Calculated properties

Task: estimate the r2SCAN+D3(BJ)-ATM result for N₃TaZr (100) in Pnma (8.6 Å slab).
Answer: surface energy 1.4 J/m²

Q: What does DD-r2SCANH give for C substituting for N (next to 2 Mg and 2 Ta) in MgTa2N4 in Cmcm (1 in 24)?
A: The computed widest gap near the Fermi level is 1.048 eV, the computed gap between filled and empty levels is 1.048 eV, the net spin moment of the cell is 1 μB and the largest spin moment on one atom is 0.333 μB.

Q: What does r2SCAN+D3(BJ) give for CaNRhSi (100) in P4/nmm (5.8 Å slab)?
A: The surface energy is 1.8 J/m².

Task: estimate the DFT-r2SCAN result for a substitutional Zn impurity at the Al site in Al₂Co₃Mo₃ in R32 (substitution level 1/8).
Answer: lattice constant a 6.950 Å, lattice constant c 7.576 Å, mean distance from the doped site to its 13 nearest neighbours 2.721 Å and change in volume per atom -0.203 %

Task: estimate the MS1 result for Y substituting for Ti in B11 TiAu in P4/nmm (1 in 16).
Answer: density of states within about 0.4 eV of the Fermi level 0.605 states/eV per atom

Task: estimate the DFT-r2SCAN result for a neutral Zr-on-Zn antisite in Sc2ZrZn in P4/mmm (32-atom cell).
Answer: density of states within about 0.4 eV of the Fermi level 1.157 states/eV per atom

Q: What does DFT-r2SCAN give for the (10-10) surface of Mn3Ni in P63/mmc (4.3 Å film)?
A: The computed band gap is 0.0 eV.

Task: estimate the BEEF-vdW result for the (010) surface of Co2Pt6Ni in Fmmm (5.6 Å film) (remark: doubtful: it includes the strain energy of another functional's geometry).
Answer: surface energy 1.5 J/m²

Task: estimate the DFT-PBEsol result for a substitutional Ba impurity at the K site (12-fold site) in CrK₃O₈ in I4̄2m (substitution level 1/6).
Answer: computed widest gap near the Fermi level 1.634 eV and computed gap between filled and empty levels 0.000 eV

Q: What does B3LYP give for barium boride (BaB₆) in Pm3̄m?
A: The computed widest gap near the Fermi level is 0.948 eV and the computed gap between filled and empty levels is 0.948 eV.

Task: estimate the r2SCAN+D3(BJ) result for a neutral Se monovacancy (next to 3 V) in PtSe₆V₂ in C2/m (cell size N_atoms = 27).
Answer: density of states within about 0.4 eV of the Fermi level 0.321 states/eV per atom, spin polarisation near the Fermi level 69.71 %, net spin moment of the cell 8.045 μB and largest spin moment on one atom 1.646 μB

Task: estimate the PET-OMat-S (machine-learned potential) result for a substitutional Zn impurity at the Ag site (6-fold site) in Ag₅Y in F4̄3m (substitution level 1/20).
Answer: substitution energy -0.4 eV